Relaxed structures from a DFT study of an ordered monolayer of the thiol C12H10S (R-SH → RS* + H*, R = biphenyl-4-yl, H* on a surface anion) on bare wurtzite ZnO(10-10)

They can include metastable forms, forms that only their symmetry keeps from distorting, and reference structures, such as a clean host or a free molecule. Many lattices were held, and may come from another functional. Learned potentials proposed many of the starting structures, and made any amorphous part.

A slab (24 C, 20 H, 40 O, 2 S and 40 Zn atoms), relaxed in rev-vdW-DF2 with the first 40 atoms held:
126
Lattice="-12.9026 5.1962 0 -3.2257 -5.1962 0 0 0 42" pbc="T T F"
O -8.066 -3.225 1
O -4.84 -3.225 1
O -14.517 1.971 1
O -11.291 1.972 1
O -8.066 1.972 1
Zn -14.521 0.163 1.344
Zn -11.295 0.163 1.344
Zn -8.07 0.163 1.344
Zn -4.844 0.163 1.344
Zn -1.618 0.163 1.344
Zn -6.453 -2.618 1.815
Zn -3.227 -2.618 1.815
Zn -12.904 2.578 1.815
Zn -9.678 2.578 1.815
Zn -6.453 2.578 1.815
O -12.908 -0.656 1.964
O -9.682 -0.656 1.964
O -6.457 -0.656 1.964
O -3.231 -0.656 1.964
O -12.908 4.541 1.964
O -6.449 -3.256 3.765
O -3.223 -3.256 3.765
O -12.9 1.941 3.765
O -9.674 1.941 3.765
O -6.449 1.941 3.765
Zn -12.903 -0.017 3.878
Zn -9.678 -0.017 3.878
Zn -6.452 -0.017 3.878
Zn -3.227 -0.017 3.878
Zn -12.903 5.179 3.878
Zn -8.061 -2.64 4.675
Zn -4.836 -2.64 4.675
Zn -14.513 2.556 4.675
Zn -11.287 2.556 4.675
Zn -8.061 2.556 4.675
O -11.29 -0.666 4.758
O -8.065 -0.666 4.758
O -4.839 -0.666 4.758
O -1.613 -0.666 4.758
O -11.29 4.53 4.758
O -4.787 -3.262 6.59
O -8.058 -3.234 6.582
Zn -14.508 -0.015 6.646
Zn -4.807 -0.017 6.637
O -11.3 1.921 6.576
O -14.537 1.961 6.595
O -8.057 1.964 6.641
Zn -11.308 -0.068 6.663
Zn -8.076 -0.027 6.662
Zn -1.61 -0.046 6.655
Zn -6.417 -2.605 7.489
Zn -12.907 2.592 7.514
O -12.931 -0.708 7.603
O -3.227 -0.7 7.587
O -9.69 -0.637 7.623
O -6.423 -0.622 7.57
Zn -9.72 2.503 7.587
Zn -6.41 2.577 7.589
O -12.882 4.582 7.638
Zn -3.217 -2.681 7.664
O -6.397 -3.278 9.317
O -12.941 1.906 9.338
Zn -3.131 -0.043 9.446
Zn -12.844 -0.048 9.468
Zn -6.503 -0.027 9.46
Zn -0.063 -0.011 9.536
O -6.357 1.947 9.546
Zn -9.701 -0.082 9.6
O -9.76 1.942 9.561
O -3.196 -3.215 9.655
Zn -8.052 2.658 10.148
O -8.053 -0.665 10.335
Zn -7.903 -2.569 10.438
O -4.809 -0.667 10.423
O -1.622 -0.639 10.449
Zn -4.899 -2.741 10.528
O -11.331 -0.684 10.478
Zn -11.41 2.409 10.52
Zn -14.398 2.643 10.526
O -11.281 4.484 10.475
H -4.846 -0.337 11.348
H -14.503 -0.4 11.406
S -6.409 -2.99 12.344
S -12.864 2.042 12.353
H -8.593 -1.112 12.735
H -1.618 -0.738 12.787
C -6.48 -1.386 13.124
C -7.69 -0.679 13.162
C -12.649 3.515 13.339
H -11.33 -1.908 13.399
C -0.722 -0.677 13.408
H -4.388 -1.346 13.718
C -5.343 -0.809 13.716
C -7.749 0.587 13.73
H -8.71 1.105 13.751
H -10.711 2.878 14.075
C -11.48 3.656 14.105
C -3.747 -4.758 14.217
H -4.517 -3.983 14.213
C -10.785 -1.683 14.322
C -5.42 0.454 14.311
C -6.618 1.188 14.31
H -11.536 0.33 14.381
H -4.514 0.886 14.744
C -14.524 -0.427 14.923
C -10.896 -0.408 14.874
C -6.718 2.542 14.897
C -15.49 0.594 14.997
H -13.617 -0.369 15.528
C -2.399 -3.41 15.854
H -13.136 1.684 15.869
C -9.21 -2.296 16.042
C -10.173 -0.074 16.022
H -4.517 -2.986 16.064
C -14.017 2.221 16.229
C -3.502 -2.663 16.31
H -8.559 -3.036 16.515
H -10.254 0.927 16.455
C -9.325 -1.023 16.599
C -13.841 3.352 17.022
C -3.326 -1.522 17.093
H -12.832 3.674 17.287
H -4.202 -0.961 17.429
C -2.043 -1.106 17.454
H -8.75 -0.769 17.492
H -1.901 -0.213 18.067
